| Compound | Space group | System | Theory | Remark | Result |
|---|---|---|---|---|---|
| aqueous-phase reaction of OH⁻ with SiF$_3$-SiH(SiH$_3$)$_2$ (Si cluster model) that breaks the Si-Si bond | - | 3 additional explicit water molecules, 1 M etchant, associative mechanism | ωB97M-V/SMD//B3LYP-D4 | this method missed its lab check | activation free energy at 25 °C (largest rise from the reactants or any earlier minimum) 53.2 kJ mol⁻¹; log10 of the Eyring rate constant per bond (s⁻¹) at 25 °C and 1 M etchant 3.5 |
| a-Al$_2$O$_3$/a-InGa$_3$Zn$_2$O$_8$ stack | - | W on Ga's site with added H (charge +4; 2.5 Å into the amorphous InGa3Zn2O8 from the interface; nearest its centre are O at 1.2 Å, H at 1.4 Å and W at 1.4 Å) in a stack | PBEsol on HSE06 geometries | atoms' shifts narrowly missed their lab check; one small model of the interface; includes a wider rearrangement of the stack; an unsure alignment; a lower structure may be missing | defect-induced chemical shift of the oxygen 1s binding energy (initial state, one atom, higher-valued of 2 environments at 2.9 Å from the defect centre) 0.94 eV; initial-state O 1s binding energy shift due to the defect, for a single atom 3.0 Å from the defect centre 0.76 eV; initial-state Zn 2p binding energy shift due to the defect, for a single atom 3.3 Å from the defect centre 1.06 eV; initial-state O 1s binding energy shift due to the defect, for a single atom 3.4 Å from the defect centre 0.90 eV; initial-state Ga 2p binding energy shift due to the defect, for a single atom 3.5 Å from the defect centre 0.64 eV; initial-state Zn 2p core-electron binding energy shift (ΔCEBE) induced by the defect on one atom lying 3.7 Å from its centre, the lower in value of 2 classes at that radius 0.63 eV |
| isolated Si adatom on Ir(100) | - | - | r2SCAN+rVV10 | this method missed its lab check on barriers | adatom migration barrier for hopping in the most favourable direction 1.326 eV; barrier for replacement of a surface-layer atom by the adatom (exchange process) 1.238 eV |
| (001) SnF$_4$ | - | reaction Sn* + 4 F* + 2 HCOOH(g) → Sn vacancy + SnF2(HCOO)2(g) + 2 HF(g) at a top Sn atom (originally bonded to 6 F), 1.65 nm^2 surface supercell | ωB97M-V//r2SCAN+rVV10 | r2SCAN+rVV10 missed its lab check on which materials etch | net reaction energy per atom removed 3.81 eV |
| tin-doped o-HfO$_2$ (Pbcn), dopant content 6.25% of cation sites | - | lattice-matched to the polar phase's (001) plane under +2% biaxial strain, own minimum-energy orientation, cation disorder from a single Hf$_{30}$Sn$_2$O$_{64}$ SQS | DFT (r2SCAN) | not checked against measurements | calculated bandgap (counting any defect levels) 4.32 eV |
| protonolysis reaction Rh(CH$_2$CHCH$_2$)(CO)$_2$(g) + CH$_3$CH$_2$OH(g) → Rh(CH$_3$CH$_2$O)(CO)$_2$(g) + CH$_3$CHCH$_2$(g) | - | - | PBE0-D3(BJ)//ωB97X-D3(BJ) | the same calculation in ωB97M-V missed its lab check on transition metals' reaction enthalpies | reaction enthalpy ΔH$_r$ (298 K) 81.3 kJ mol⁻¹ |
| Cu | Fm-3m | solute Co on the (111) surface, unreconstructed, with the B step (close-packed, with a triangular microfacet), on the vicinal (332) surface with terraces 11.7 Å wide, one Co per 7.6 Å of step, with Co as an adatom on the terrace, in an fcc hollow | DFT-PBEsol | - | z − z(unrelaxed terrace) 1.71 angstrom; d$_{min}$(Co-Cu) 2.31 angstrom |
| F-terminated monoclinic HfO$_2$(001) (7.6 bridging F/nm²) | - | surface Hf atom (bonded to 5 O and 2 F, and to O of the adsorbate; 1.4 Å below the adsorbate-free surface's top heavy atom) beside adsorbed atomic O, adsorbate coverage of 0.95 per nm² | r2SCAN ΔSCF on r2SCAN+rVV10 geometries | its lab check passed, but had no case like this; one of several forms of this termination; the surface is metastable, as it has a lower form; its calibration, in a metal, may not carry over; less sure for a transition metal in a compound | binding energy E$_b$ of the hafnium 4f7/2 level with respect to the vacuum level of the surface without adsorbates (calibrated to one measured line) 23.02 eV |
| non-crystalline In–Ga–Zn oxide with [In]:[Ga]:[Zn] = 1:1:2 | - | O atom (bonded to 1 In, 1 Ga and 1 Zn at 1.80 to 2.10 Å) (the lower in coupling of 2 such), pristine, quenched model 8 | r2SCAN with semicore states | such values missed their lab check; a learned potential made the glass | ¹⁷O quadrupole coupling constant (C_Q) 4.44 MHz |
| cubic gallium arsenide | - | tungsten at an interstitial site, charge +2, spin 1, about C3v symmetry, nucleus: As with 4 Ga at 2.50 to 2.53 Å and 1 W at 2.78 Å, 2.78 Å from the atom with the most spin, mean of 3 alike | PBEsol on HSE06 geometries | - | arsenic-75 quadrupolar coupling constant C$_Q$ 26.7 MHz; ∫(ρ↑ − ρ↓) dV over the atom's Voronoi cell 0.088 electrons |
| rock salt AlN with In on 12.5% of the cation sites and Y on 12.5% of the cation sites | - | stress-free, one quasi-random Al36In6Y6N48 cell | HSE06 on r2SCAN+rVV10 geometries | not checked against measurements | valence band offset relative to the wurtzite phase (anion-aligned) 0.61 eV; CBM relative to wurtzite CBM (aligned at the anions) 0.65 eV |
| the gas-phase ligand exchange AlH2(C2H5) + SiH4 → AlH3 + SiH3CH2CH3 | - | - | ωB97M-V//ωB97X-D3(BJ) | not checked against measurements | enthalpy barrier at 298 K with respect to the free reactants on the singlet potential energy surface 86.3 kJ mol⁻¹ |
| (001)-oriented SrTiO$_3$/SrHfO$_3$ perovskite superlattice | - | 2 and 2 cation planes in turn, stress-free, space group Pmc21 | r2SCAN+rVV10 | not checked against measurements | fractional contribution of oxygen to the valence band edge 0.97; titanium character of the conduction-band-edge states 0.85; oxygen character of the conduction-band-edge states 0.12 |
| wurtzite aluminum nitride | - | magnesium–boron defect pair (Mg$_{Al}$–B$_{Al}$), charge 0, spin 1/2, about Cs symmetry, nucleus: Al with 4 N at 1.84 to 1.89 Å, 1.89 Å from the atom with the most spin, mean of 2 alike | hybrid DFT (HSE06) | the isotropic part lacks core polarization | smallest-magnitude principal value of the ²⁷Al hyperfine tensor -24.8 MHz; ²⁷Al principal hyperfine constant A$_{ii}$ (middle in magnitude) -27.9 MHz; aluminum-27 A-tensor principal value with the largest magnitude -28.6 MHz |
| bare RuO2(110) | - | ordered monolayer of the alcohol C4H10O (R-OH → RO* + H*, R = butyl, H* on a surface anion), 5.1 molecules per nm², 2 per cell | rev-vdW-DF2 | this kind of calculation missed its lab check; r2SCAN+rVV10's magnetism here may be an artefact; such changes were mostly too negative; protons moved, so the layer isn't quite the equation's product; without spin, though the layer may be magnetic | change in work function after coating (Δφ) -1.40 eV |
| SiO$_2$(101) (α-cristobalite, 4.9 single silanols/nm²) | - | band of the bend of OH bonded to Hf and Si (mixed with the Si-O stretch of O bonded to Hf and Si; one mode per cell) at the reacting site before the step O-HfCl(OH)2* + H2O → O-Hf(OH)3* + HCl (earlier: HfCl4 binds at O-H and loses Cl as HCl, then H2O replaces the grafted group's Cl with OH, releasing HCl (twice)), supercell cross-section 1.6 nm² | DFT-PBEsol | not checked against measurements; rough, from few k-points | total in-plane IR intensity per cell (both components added) 380 km/mol |
| *Pt(CH$_2$CHCH$_2$)$_2$ + *O → *Pt(CH$_2$CHCH$_2$)(CH$_2$CHCH) + *OH on Pt(111) | - | - | r2SCAN+rVV10//rev-vdW-DF2 | this method puts whole depositions too far uphill | reaction energy at infinite separation of the adsorbed species -0.02 eV |
| shorted metal-ferroelectric-metal structure of Pca2_1 HfO$_2$(001) with Ti-terminated TiN(111) as top and bottom electrodes | - | 8 cation planes thick, rock-salt TiN strained to fit the film, abrupt single-domain model, polarization counted from cubic fluorite, with 1/2 O removed and 1/2 F added for each outermost cation at its top interface, polarized away from the top interface | LDA on r2SCAN+rVV10 geometries | not checked against measurements | change in electron barrier height at the top interface relative to the stoichiometric interface 0.17 eV |
| zincite (zinc oxide) | - | arsenic atom occupying an oxygen lattice site, net spin moment: 2 μB for charge +1, 1 μB for charge 0 | hybrid DFT (HSE06) | from an extrapolated curve; such barriers missed their lab check, and real ones can be far lower | ΔE$_b$ for electron capture, q = +1 (classical, from potential energy curves along the configuration coordinate) 0.12 eV; classical barrier for hole capture at charge state 0 (configuration-coordinate diagram) 0.24 eV |
| hexagonal lanthanum oxide | - | vacancy–germanium defect pair (V$_{La}$–Ge$_{La}$), charge -2, atom: O with 3 La at 2.28 to 2.30 Å, 2.5 Å from the defect | DFT (r2SCAN) | - | ground-state Bader charge of O -1.33 e; shift in the QTAIM atomic charge of O from its value in the defect-free crystal 0.04 e |
| non-crystalline In–Ga–Zn oxide with [In]:[Ga]:[Zn] = 1:2:1 | - | Zn atom (bonded to 4 O; 3.82 Å from the defect) at an O vacancy holding one H (charge -1; as H on metal; the missing O was bonded to 2 In, 1 Ga and 1 Zn; nearest metals Zn at 1.9 Å, In at 2.3 Å, In at 2.3 Å, Ga at 2.5 Å and In at 3.4 Å) | DFT (r2SCAN) | not checked against measurements; a learned potential made the glass; it may ionize in a larger cell; metals trap two of the electrons, and in HSE06 such forms are almost never as stable as charge +1; without the cell's charged background, about 0.2 eV higher per unit of positive charge; with the core hole its sign may differ | Zn 1s binding energy shift without final-state effects, relative to the Zn average in the defect-free film 0.36 eV; initial-state contribution to the Zn 1s binding energy shift, referenced to the same atom with no defect present -0.07 eV |
| one K atom on a free-standing 1H-MoSe$_2$ sheet missing one complete MoSe_6 trigonal prism | - | - | HSE06+rVV10 on r2SCAN+rVV10 geometries | not checked against measurements; the empty opening is metastable; leaving the opening costs more | through-sheet diffusion barrier from where the atom lands 0.83 eV |
| low-density a-InGaZnO$_4$ (ρ = 4.75 g/cm³) | - | O atom (bonded to 2 In and 2 Zn; 2.70 Å from the defect) at an O vacancy holding two H (charge 0; as two H on metals; the missing O was bonded to 1 In and 3 Zn; nearest metals Zn at 1.8 Å, In at 1.9 Å, Zn at 2.0 Å, Zn at 3.2 Å and Zn at 3.2 Å) | HSE06 on r2SCAN geometries | such values missed their lab check; a learned potential made the glass; includes a lasting rearrangement of the glass | ¹⁷O quadrupole coupling constant (C_Q) 2.80 MHz |
| HfN | Fm-3m | free-standing 0.8 nm diameter [110] nanowire, 14 atoms per repeat, as Hf7N7 | PBEsol on rescaled r2SCAN geometries | not checked against measurements | energy ΔE above the bulk crystalline phase (T = 0 K) 0.996 eV atom⁻¹; excess energy per unit nominal surface area at 0 K 2.82 J m-2 |
| amorphous GaZnO_x (Ga/Zn = 1/2) | - | O atom (neighbours Zn at 1.83 Å (which has 3 O), Zn at 1.90 Å (4 O), Zn at 1.98 Å (4 O); 2.98 Å from the defect) at an O vacancy (charge +2; the missing O was bonded to 4 Zn; nearest metals Zn at 1.9 Å, Zn at 2.1 Å, Zn at 2.4 Å, Zn at 3.0 Å and Zn at 3.3 Å) | HSE06 ΔSCF on r2SCAN geometries | not checked against measurements; a learned potential made the glass; without the cell's charged background, about 0.2 eV higher per unit of positive charge | ΔE$_B$(O 1s) with respect to the pristine-film O average -0.78 eV |
| O interstitial near the HfSiO$_4$–Si(001) interface | - | 0.8 Å into the amorphous HfSiO4 from interface 2, the lower (001) face of Si against HfSiO4, bonded to 2 Hf at charge 0, bonded to 1 Hf + 1 Si at charge -2, Fermi level at the VBM of Si, against O2 molecules | DFT (r2SCAN) | one site in one model; includes a wider rearrangement of the stack; the defect moves or rebonds away from this site; not checked against measurements | E$_f$ (q = 0) -2.61 eV |
| monoclinic zirconia | - | fluorine–calcium defect pair (F$_{O}$–Ca$_{Zr}$), charge 0, spin 1/2, on the O site with 3 Zr at a mean 2.09 Å, about C1 symmetry, nucleus: Zr with 7 O at 1.99 to 2.35 Å, 2.14 Å from the atom with the most spin | PBEsol on HSE06 geometries | this charge is never the stable one; the isotropic part is numerically unsure by about 3 MHz; the isotropic part lacks core polarization | isotropic ⁹¹Zr HFCC 8.64 MHz |
| non-crystalline In–Ga–Zn oxide with [In]:[Ga]:[Zn] = 2:3:1 | - | O atom (bonded to 1 In and 2 Ga; 3.53 Å from the defect) at interstitial H (charge -1; as H on metal; nearest metals In at 1.8 Å, In at 2.1 Å, Ga at 2.7 Å, Ga at 2.8 Å and In at 3.2 Å) | DFT (r2SCAN) | not checked against measurements; a learned potential made the glass; the structure isn't a minimum in HSE06; usually not the lowest form at this charge; includes a lasting rearrangement of the glass; without the cell's charged background, about 0.2 eV higher per unit of positive charge; with the core hole its sign may differ | O 1s binding energy shift without final-state effects, relative to the O average in the defect-free film 0.29 eV; initial-state contribution to the O 1s binding energy shift, referenced to the same atom with no defect present 0.01 eV |
| the reaction TaCl* → Ta* + Cl* on Si-terminated TaSi2(10-12) precovered with 5.2 Cl per nm² | - | 1.53 nm² cell | optB88-vdW//rev-vdW-DF2 | the same calculation in rev-vdW-DF2 missed its lab check on clean surfaces' barriers; the surface itself rearranges; the barrier may be too high, as the path starts above the reactants' lowest state; the saddle has no imaginary mode on a rigid slab; the layer rearranges into a higher form than its reference, and a lower one may exist; the barrier may be too low, as DFT didn't follow the whole path | reverse E$_a$ relative to isolated adsorbed products 2.02 eV |
| initially bare tetragonal SrTiO3(001), SrO-ended, after replacing 2.5 O per nm² by S | - | 1.21 nm^2 surface supercell | HSE06//r2SCAN+rVV10 | - | vacuum level shift relative to the unmodified surface, referenced to the electrostatic potential deep in the slab 1.91 eV |
| bulk GaF3 | R-3c | etch reaction GaF3(s) + 3 Hacnac(g) → Ga(acnac)3(g) + 3 HF(g) (acnac = 4-iminopent-2-en-2-olate) | HSE06-D3(BJ)//r2SCAN+rVV10 | only r2SCAN+rVV10 has a lab check's verdict | net reaction energy per atom removed 1.78 eV |
| the reaction Mo(PhEt)2* → Mo(PhEt)* + PhEt* on Mo(111) | - | PhEt: ethylbenzene | r2SCAN+rVV10//rev-vdW-DF2 | this method puts whole depositions too far uphill; an adsorbate's ring lies on the surface, and has nearly left its metal | reaction energy at infinite separation of the adsorbed species -3.42 eV |